First-principles data

At the r2SCAN+rVV10 shifted to the HSE06 gap level, Cs2KSn2Cl7 in I4/mmm shows a RI at 589 nm (polarization ⊥ c) of 2.32 and a nc(589 nm) of 2.05.